DFT results

Task: estimate the HSE06 on r2SCAN geometries result for β-Ga2O3 (space group C2/m) doped with 1.6×10²¹ cm⁻³ Se (4.17% substitution on the Ga sublattice) (periodic supercell, dopant charge state q = 0, site next to 4 O, undoped r2SCAN cell parameters, site point group m, SOC not included) (remark: not checked against measurements; another form is close in energy, and other methods may prefer it).
Answer: mean energy of the majority-spin Se p level in the conduction band (above the valence band edge) 5.98 eV, bottom of the majority-spin Se p level in the conduction band (above the valence band edge) 5.58 eV, top of the majority-spin Se p level in the conduction band (above the valence band edge) 6.27 eV, filling of the majority-spin Se p level in the conduction band 0.0 % and share on Se of the majority-spin Se p level in the conduction band 41 %